Computed values

formula, symmetry, functional, result
In₅FeLa, P4/mmm, DFT-r2SCAN, states at the Fermi level per eV per atom of its element (La 5d) 0.37; states at the Fermi level per eV per atom of its element (La 4f) 0.092; states at the Fermi level per eV per atom of its element (Fe 3d) 0.69; states at the Fermi level per eV per atom of its element (In 5s) 0.043; states at the Fermi level per eV per atom of its element (In 5p) 0.20
AlRu₆Si₅, Immm, DFT-r2SCAN, states at the Fermi level per eV per atom of its element (Ru 4d) 0.16; states at the Fermi level per eV per atom of its element (Al 3p) 0.069; states at the Fermi level per eV per atom of its element (Si 3p) 0.069